| Compound | Space group | System | Functional | Remark | Volume [Å³/atom] |
|---|---|---|---|---|---|
| Ag3 Ta1 Te4 | P-43m, no. 215 | - | PET-OMat-S (machine-learned potential) | - | 34.3 |
| Zr3Cu3SiGe2 | P-62m | - | r²SCAN | - | 16.0 |
| Cl4 Pb1 Sr1 | P4/mmm, no. 123 | - | LDA | - | 26.4 |
| Mo1 S2 Se2 Sn1 | P3m1, no. 156 | - | rVV10 | - | 22.7 |
| ordered KBr0.5I0.5 | R-3m, no. 166 | - | PET-OMAD-S (machine-learned potential) | - | 38.8 |
| Ge1 Pd1 S4 | P2/m, no. 10 | under an applied pressure of 8 GPa | rVV10 | doubtful: it relaxed to a cell whose proportions differ from the given one's by over 8% | 17.6 |
| Au1 Ga5 | P-62m, no. 189 | - | r²SCAN | - | 17.9 |
| KNaSb2O4 | C2 | - | GGA-PBEsol | - | 17.8 |
| Fe5 Ge1 | Cmmm, no. 65 | - | PET-OMat-S (machine-learned potential) | - | 11.8 |
| W3Te4 | P63/m | +1.5% uniaxial strain along [1-100] | PET-OMat-S (machine-learned potential) | - | 25.2 |
| Al2 In2 N1 P3 | Cm, no. 8 | - | PBE0 | - | 19.9 |
| Ag1 Al2 Au1 O4 | P-6m2, no. 187 | under uniaxial strain of +1% in the [0001] direction | r²SCAN | - | 11.1 |
| ordered In0.5Ga0.5P | Cmmm, no. 65 | under an applied pressure of 6 GPa | PET-OMat-S (machine-learned potential) | - | 22.9 |
| ordered In0.75Al0.25As0.5Sb0.5 | P3m1, no. 156 | under uniaxial strain of -2% in the [0001] direction | HSEsol | - | 29.0 |
| Cd2 Cs1 K1 Po2 S1 | Cm, no. 8 | - | HSE06 | - | 37.9 |
| Sr2RuAgN | P4/mmm | - | PET-OMAD-S (machine-learned potential) | - | 21.6 |